Computed values

When the elementary step HCOOH(ad) → HCOO(ad) + H(ad) on acac-modified Ir(211) (ligand density 1.6 nm⁻²) (1.82 nm² cell, acac: acetylacetonate) is calculated with r²SCAN+rVV10//rev-vdW-DF2 (remark: not checked against measurements; the layer rearranges into a lower form than its reference; the layer has a lower arrangement that the search missed; the search may have missed a lower arrangement of the layer), the reaction energy relative to isolated adsorbed species, without coadsorbate interactions is -1.42 eV. We ran rev-vdW-DF2 on CH3CH2OH* → CH3CHOH* + H* on Mo(110) precovered with 2.7 CH2CHCH2/nm² (cell cross-section 1.12 nm^2) (remark: not checked against measurements) and found that its reaction energy relative to isolated adsorbed species, without coadsorbate interactions is -0.30 eV. When SiH3CH3* dissociation into SiH2CH3* and H* on the Si-terminated (112) surface of tetragonal WSi2 with 8.0 preadsorbed Cl atoms per nm² (cell cross-section 1.24 nm^2) is calculated with RPBE//rev-vdW-DF2 (remark: not checked against measurements; the surface itself rearranges; the layer rearranges into a lower form than its reference; the layer rearranges into a higher form than its reference, and a lower one may exist; the layer has a lower arrangement that the search missed; may include a further rebuilding of the surface), the reaction energy relative to isolated adsorbed species, without coadsorbate interactions is 0.96 eV. We ran RPBE//rev-vdW-DF2 on CH3C* → CH3* + C* on Al/Ru-terminated RuAl(110) (remark: not checked against measurements) and found that its reaction energy relative to isolated adsorbed species, without coadsorbate interactions is 0.73 eV. We ran RPBE//rev-vdW-DF2 on the reaction AlH(EtCp)* → AlH* + (EtCp)* on Al-terminated Ni2Al3(10-11) (remark: this method puts whole depositions too far uphill) and found that its reaction energy relative to isolated adsorbed species, without coadsorbate interactions is -0.34 eV. When the dissociation SiH2I2* → SiH2I* + I* on the mixed Ni/Si-terminated NiSi(111) surface precovered with 1.9 dmap per nm² (1.54 nm² cell, dmap: 1-dimethylamino-2-propoxide) is calculated with rev-vdW-DF2 (remark: not checked against measurements; the layer has a lower arrangement that the search missed), the reaction energy relative to isolated adsorbed species, without coadsorbate interactions is -1.45 eV. When C2H2* → CHC* + H* on D0₂₃-ZrAl3(110), Al-terminated is calculated with rev-vdW-DF2 (remark: not checked against measurements), the reaction energy relative to isolated adsorbed species, without coadsorbate interactions is 0.80 eV. We ran RPBE//r²SCAN+rVV10 on the etch step (*Si)2(*SiF)SnF + F2(g) → (*Si)2SnF2 + *SiF2 (F2 breaking the Sn-Si dimer bond; Sn in place of the reacting Si atom) on F-Si(100) surface (2×1, 1 F on each dimer atom) (supercell cross-section 1.18 nm²) (remark: not checked against measurements) and found that its energy of the product state with respect to the non-interacting reactants is -6.46 eV. When the reaction Si-C + CH3OH → Si-OCH3 + H-C of one molecule with one Si-C bond in amorphous SiBCN with 8% H (modelled as Si28B24N54C8H10) (at one 1.82 Å bond picked for a low transition state, with the attacked Si bonded to 3 N and 1 C, and the leaving C to 1 B and 2 Si at angles of 106° and 133° to the bond) is calculated with r²SCAN+rVV10 (remark: this method missed its lab check on reaction energies; the glass is a bond-switching model; other bonds change too; this glass's gap and easiest reactions may be those of defects; the attacked bond doesn't fully break; counted from a lower form of the glass), the reaction energy relative to the gas-phase molecule and the pristine glass (negative = exothermic) is -0.97 eV. We ran rev-vdW-DF2 on r²SCAN+rVV10 geometries on the reaction Ga-O + NH3 → Ga-NH2 + H-O of one molecule with one Ga-O bond in Ga2O3 glass (one site selected for a low-lying transition state and product, d(Ga–O) = 1.79 Å, ∠Ga–O–Ga = 103°, attacked Ga with 4 O neighbors, leaving O with 2 Ga) (remark: the same calculation in r2SCAN+rVV10 missed its lab check on reaction energies; a learned potential made the glass; other bonds change too; the search is unsure in glasses with a metal; the attacked bond doesn't fully break; includes a lasting rearrangement of the glass) and found that its reaction energy relative to the gas-phase molecule and the pristine glass (negative = exothermic) is -0.97 eV. When the reaction C2H2(g) → C2H2* (addition to dangling bonds; one C atom bonds to each site) at two top atoms that face each other across a trough (bare Si and bare C) on 4H-SiC(11-20) with H on all other sites (periodic surface cell, 1.07 nm²) is calculated with rev-vdW-DF2//r²SCAN+rVV10 (remark: not checked against measurements), the overall reaction energy, from the separated reactants to the product is -4.60 eV. We ran RPBE//r²SCAN+rVV10 on the etch step (*Ge)2(*SiH)Ge• + ClF3(g) → (*Ge)2(*SiH)GeF + ClF2(g) (the dangling bond taking F from ClF3) on (100)-oriented Si0.5Ge0.5 with a 2×1 surface whose dimer atoms each carry one H (supercell cross-section 1.22 nm²) (remark: not checked against measurements; one random arrangement of the alloy; other bonds change too) and found that its energy of reaction from infinitely separated reactants to surface-bound products prior to desorption is -4.47 eV.